{"compound": "MnCo4Ga3", "space_group": "R-3m", "method": "r²SCAN+rVV10", "net moment [μB per atom]": 0.72}
{"compound": "tetragonal MnNaSb", "space_group": "P4/nmm", "system": "-1.5% strain along [100], no Poisson relaxation", "method": "PBEsol", "net moment [μB per atom]": 0.00}
{"compound": "rhombohedral O6Pb2RuSr", "space_group": "R-3", "method": "revTPSS", "net moment [μB per atom]": 0.19}
{"compound": "orthorhombic Mg5Sn2Ti", "space_group": "C222", "method": "r2SCAN", "net moment [μB per atom]": 0.20}
{"compound": "tetragonal Fe2PdPt", "space_group": "P4/mmm", "system": "+2.4% biaxial strain parallel to (001), zero out-of-plane strain", "method": "PBEsol", "net moment [μB per atom]": 1.68}
{"compound": "triclinic F6O2Rh", "space_group": "P-1", "system": "pressure: 2 GPa", "method": "rVV10", "net moment [μB per atom]": 0.11}
{"compound": "monoclinic Co2Fe3", "space_group": "C2/m", "method": "optB88-vdW", "net moment [μB per atom]": 2.23}
{"compound": "cubic Ba2IrO6Pd", "space_group": "Fm-3m", "system": "at the lattice parameters of Ba2IrNiO6", "method": "HSE06", "net moment [μB per atom]": 0.50}